surface reaction Al(CH₃)₃Cl(ads) + RhCl₂(ads) → Al(CH₃)₂Cl(ads) + Rh(CH₃)Cl₂(ads) on Al/Rh-terminated RhAl(110) by rev-vdW-DF2 (remark: the saddle is only one stage's, and another may be higher; DFT didn't follow the whole path) => TS Al···C distance (bond cleavage) 3.20 angstrom, C–Rh distance in the transition state, forming bond 2.08 angstrom, ν_imag of the transition state (magnitude, slab frozen) 31 cm-1, q_Bader(ads) at the TS -1.24 e, ΔZPE‡ (forward) 0.00 eV
gas-phase reaction AlH2Me → AlH + CH4 by transition-state theory on r2SCAN-D4//PBE0-D3(BJ) (remark: not checked against measurements) => log10(k∞/s⁻¹) at 200 °C -18.0, log10(k∞/s⁻¹) at 300 °C -12.4, log10(k∞/s⁻¹) at 400 °C -8.4
electron-induced fragmentation of gas-phase ICl into Cl⁺, a neutral iodine atom and 2 outgoing electrons by r2SCAN-D4//ωB97X-D3(BJ) (remark: not checked against measurements) => minimum energy thermochemically required for the reaction at 0 K 15.13 eV
gaseous Mo(PhEt)2, 10 Pa in 100 Pa of N2, PhEt: ethylbenzene by unimolecular rate theory on ωB97M(2)//PBE0-D3(BJ) (remark: the same calculation in ωB97M-V missed its lab check on main-group rates) => log10 of an upper bound on the summed rates of all one-step unimolecular decomposition channels in s⁻¹ at 100 °C -27.5, log10 of an upper bound on the summed rates of all one-step unimolecular decomposition channels in s⁻¹ at 200 °C -17.5, log10 of an upper bound on the summed rates of all one-step unimolecular decomposition channels in s⁻¹ at 300 °C -11.0, log10 of an upper bound on the summed rates of all one-step unimolecular decomposition channels in s⁻¹ at 400 °C -6.4, lower bound on the temperature at which the total one-step unimolecular decomposition rate reaches 0.01 s⁻¹ 535 °C
antipolar orthorhombic (Pbca) HfO₂ doped with 12.5 cat.% Fe, charge-compensated by oxygen vacancies on 3.12% of the O sites, stress-free, one quasi-random Hf28Fe4O62 cell by HSE06 on r2SCAN+rVV10 geometries (remark: not checked against measurements; an electronic state is unsure) => energy difference from the polar Pca2_1 phase, E − E(Pca2_1) 5.0 meV per formula unit
Ru segregant at the O-terminated Rh(111)/SiO₂(0001) coincidence interface (SiO₂ as α-quartz), most stable site, one solute atom per 0.81 nm², matched at 13:4 surface cells, rotated by 13.9°, SiO2 strained by -1.5% and -1.5% by r²SCAN (remark: an idealized interface, with no sites tried inside the SiO2) => d_min(Ru-O) at the Ru solute 1.93 angstrom, d_min(Ru-Rh) at the Ru solute 2.58 angstrom, net Bader charge of the Ru solute 0.57 e, Hirshfeld magnetic moment of the ruthenium solute 0.00 Bohr magnetons, volume of the Voronoi polyhedron around the Ru solute 12.4 Å^3
CH₂C* dissociation to CHC* + H* at the (110) surface of tungsten by non-spin-polarized r2SCAN+rVV10//rev-vdW-DF2 (remark: the same calculation in rev-vdW-DF2 missed its lab check; these minima needn't be the lowest) => forward reaction barrier relative to the local minimum directly before the TS 0.111 eV, reverse barrier from the local minimum just after the transition state 1.366 eV
missing O atom near the interface of amorphous HfO₂ with amorphous InGaZn₄O₇, 2.9 Å into the amorphous InGaZn4O7 from interface 2, total charge 0, reaction: the O vacancy + H2 → 2 H on its cations by RPBE (remark: one path at one site in one model; the reactants have a lower arrangement; not checked against measurements) => activation barrier in the forward direction 0.40 eV, ΔE_rxn -0.77 eV
formation of the TiF₃(CO)⁺/F⁻ ion pair in electron collisions with free TiF₄(CO) molecules by B2GP-PLYP-D3(BJ)//ωB97X-D3(BJ) (remark: not checked against measurements) => minimum energy thermochemically required for the reaction at 0 K 10.27 eV
surface-hydroxylated (0001) α-Al₂O₃ (areal density of bridging OH = 15.3 nm⁻²), O atom (in C3H7AlO; bonded to C and Al) of the adsorbed product of the step O-H* + O-AlMe(OiPr)* → (O)2Al(OiPr)* + CH4 (earlier: AlMe2(OiPr) monomer binds at O-H and loses Me as CH4), coverage 0.73 per nm² by HSE06 ΔSCF on r2SCAN+rVV10 geometries (remark: not checked against measurements; the product may have lower forms) => chemical shift ΔEb of the O 1s photoelectron line, taking O attached to C and Al in gas-phase AlMe₂(OiPr) as zero -1.39 eV
the gas-phase reaction AlCl2(OEt) → AlCl2 + OEt by r2SCAN-D4//PBE0-D3(BJ) (remark: not checked against measurements) => bond dissociation enthalpy, ΔH_298 440.0 kJ mol⁻¹
bare Co(0001) surface, ordered monolayer of the phosphonic acid C8H19O3P (R-PO(OH)2 → RPO3H* + ½ H2, R = octyl) by rev-vdW-DF2 (remark: this kind of calculation missed its lab check) => coverage Γ of lowest E per molecule (tested at 3.17, 3.81 and 4.76) 4.76 molecules/nm²
HfO₂ in the monoclinic P21/c phase with cation-site fractions of 12.5% Al and 6.25% Ti and a compensating O-site vacancy fraction of 3.12%, stress-free, one quasi-random Hf26Al4Ti2O62 cell by r²SCAN (remark: not checked against measurements) => pseudocubic lattice parameter, shortest axis 5.069 angstrom, intermediate-length cell edge in the pseudocubic setting 5.092 angstrom, longest cell edge in the pseudocubic setting 5.267 angstrom
MoO₂I₂* + Al* → MoO₂I* + AlI* on Mo(321) (5.4 Al/nm² precoverage), 1.11 nm² cell by rev-vdW-DF2 (remark: this method missed its lab check on clean surfaces' barriers; it may split as it lands) => transition-state energy relative to the separately adsorbed reactants 0.16 eV
Gd-doped monoclinic ZrO₂ (P21/c) with Gd on 6.25% of cation sites and charge-compensating vacancies on 1.56% of O sites, clamped to the polar phase's (001) plane at -2% biaxial strain, in its own lowest orientation, one quasi-random Zr30Gd2O63 cell by r²SCAN (remark: not checked against measurements) => energy relative to the polar o-phase (Pca2_1) film -22.0 meV per formula unit
MgF2(110), top Mg atom (originally bonded to 5 F), 1.58 nm² cell by r2SCAN+rVV10 => Mg Bader charge 1.80 e, smallest bond length linking the magnesium atom to the surface 1.91 angstrom
Cu [Fm3̄m, No. 225], pair of hydrogen and nitrogen interstitials, 108-site supercell by r²SCAN => H–N interatomic distance (most energetically favourable geometry identified) 4.38 angstrom
gas-phase silylation CoCp2 + SiH4 → Co(SiH3)Cp + CpH by r2SCAN-D4//ωB97X-D3(BJ) (remark: not checked against measurements; the saddle lies below the separated products; part of the path wasn't followed, so the barrier may be higher) => activation enthalpy at 298 K relative to the separated reactants on the doublet surface 91.6 kJ mol⁻¹
Sn_6 on clean β-Mo₂N(001), lowest heaped or upright form by GGA-PBEsol => minimum Sn–Sn distance within the cluster 2.78 angstrom, shortest adsorbate–Mo(surface) distance 2.80 angstrom, sum of the Bader charges of the cluster atoms -0.42 e, net Hirshfeld spin moment of the cluster 0.0 Bohr magnetons, adhesion energy relative to the free cluster frozen in its supported geometry (positive = bound) 14.06 eV
pyrite-type PtP₂ by rev-vdW-DF2 (remark: not checked against measurements) => free energy of formation from the elements (solid Pt + black phosphorus) at 200 °C, harmonic approximation -0.673 eV/atom, free energy of formation from the elements (solid Pt + black phosphorus) at 300 °C, harmonic approximation -0.665 eV/atom, free energy of formation from the elements (solid Pt + black phosphorus) at 400 °C, harmonic approximation -0.656 eV/atom
ZnF₂(110) plus one ZnF₂ unit, reaction Zn* + F* + HCl(g) → ZnCl* + HF(g) at the added Zn atom (originally bonded to 5 F), 1.65 nm² cell by ωB97M-V//r2SCAN+rVV10 (remark: not checked against measurements) => reaction energy of ligand uptake -0.42 eV
gaseous Zn(allyl)Me⁺, doublet, cation of: (allyl)(methyl)zinc by ωB97X-D3(BJ) => ZPE correction 2.845 eV
amorphous In-Ga oxide (In:Ga = 3:1), Ga atom (neighbours O at 1.81, 1.85 and 1.86 Å; H at 1.64 Å; nearest metal In at 3.07 Å; 1.63 Å from the defect) at an O vacancy holding one H (charge -1; as H on metal; the missing O was bonded to 3 In and 1 Ga; nearest metals Ga at 1.6 Å, In at 2.3 Å, In at 2.6 Å, In at 3.0 Å and In at 3.6 Å) by HSE06 on r2SCAN geometries (remark: such values missed their lab check; a learned potential made the glass; it may ionize in a larger cell; metals trap two of the electrons, and in HSE06 such forms are almost never as stable as charge +1) => ⁷¹Ga NMR quadrupolar coupling parameter C_Q -11.2 MHz, asymmetry parameter η of the electric field gradient tensor 0.64
Rh [Fm3̄m, No. 225], free-standing (100) slab, 1.14 nm thick,, 6 atomic layers, 300 K, current along [001] by PBEsol + non-self-consistent spin-orbit coupling on rescaled r2SCAN geometries (remark: not checked against measurements) => ballistic-limit G/W 26.3 G₀/nm, Sharvin conductance per unit cross section GSh/A 1.80 ×10¹⁵ S/m², ballistic conductance per area normalized to the bulk value 0.766, electrical conductivity normalized to the bulk value for the same constant relaxation time 0.574